Computed values

MgCuPI (Pmm2) by DFT-PBEsol => bulk modulus B$_0$ 43 GPa
Cd$_3$Zn$_5$S$_4$Se$_4$ (P3m1), neutral interstitial zinc (Zn$_{\mathrm{i}}$), 48-atom supercell, referenced to the pure elements by DFT-HSE06 (remark: doubtful: it includes the strain energy of another functional's geometry) => formation energy 2.19 eV
Al2SiTe (I-42d) by DFT-HSE06 (remark: doubtful) => conduction-band effective mass 0.33 m₀
La2Rh3Al (R-3m), neutral La vacancy, 24-atom cell, from the pure elements by OFR2 (remark: doubtful: it includes the strain energy of another functional's geometry) => formation energy 2.25 eV
ZrTe$_3$ (P2$_1$/m), ultrathin sheet, 1L by r²SCAN+D3(BJ) => cleavage energy E$_{cl}$ 0.39 J/m^2
Tl3BS3 (P21/m), Co substituting for B, 1 in 4 by rVV10 => energy of substitution 1.57 eV
YSc4Ir5 (P4/mmm), (110) surface, 9.1 Å film by r²SCAN+rVV10 => surface energy σ 2.25 J/m^2
CaMgSc$_2$Zn$_4$ (R-3m), (10-10)-oriented surface, 4.1 Å slab by DFT-HSE06 (remark: doubtful: it includes the strain energy of another functional's geometry) => surface energy σ 1.12 J/m^2
Nb$_3$SBr$_7$ (P3m1), ultrathin sheet, number of layers: 3 by HSE06+D3(BJ) (remark: doubtful: the run may have ended in a false, metastable or unconverged electronic or spin state) => calculated direct band gap 0.203 eV
ordered AlP$_{0.5}$As$_{0.5}$ (I-42d), (110)-oriented surface, 9.8 Å slab by DFT-HSE06 => mean distance to the closest neighbouring atom 2.367 Å, film thickness t from the outermost nuclear positions 8.340 Å, min. internuclear distance 2.311 Å
Tl2ZrBr6 (R-3), Nb substituting for Zr, 1 in 4 by rVV10 => M$_{tot}$ per cell 1 μ_B, maximum site-projected spin moment 0.740 μ_B
Sc$_2$CF$_2$ (P-3m1), ultrathin sheet, number of layers: 2 by r²SCAN+D3(BJ) => electron affinity χ 3.72 eV